| Compound | Space group | Method | Remark | Heat of formation [eV atom⁻¹] |
|---|---|---|---|---|
| monoclinic Pb₆S₂TeSe₃ | C2, no. 5 | DFT-r2SCAN | - | -0.63 |
| monoclinic AlVTa₂Nb₂ | C2/m, no. 12 | DFT-HSE06 | doubtful: it includes the strain energy of another functional's geometry | -0.05 |
| lisiguangite (BiPtCuS₃) | - | r2SCAN+D3(BJ)-ATM+SOC | doubtful: it includes the strain energy of another functional's geometry | -0.47 |
| monoclinic LuCl₂Br | C2/m, no. 12 | PET-MAD-S 1.6+D3(BJ) (machine-learned potential) | - | -2.52 |
| hexagonal In₃PtPd₂Ti₃ | P6̄2m, no. 189 | DFT-r2SCAN | - | -0.54 |
| monoclinic CdZnAg₄Ge₂Se₆Te₂ | Pm, no. 6 | PET-OMAD-S (machine-learned potential) | - | -0.19 |
| orthorhombic Fr₂Se₃ | Cmc2₁, no. 36 | DFT-r2SCAN | - | -0.94 |
| tetragonal Fe₄RuV₅ | P4/mmm, no. 123 | DFT-PBEsol | - | -0.18 |